DFT results

LDA run on TiMnRhGe (titanium manganese rhodium germanide) (space group F4̄3m) finished: formation energy = -0.61 eV/atom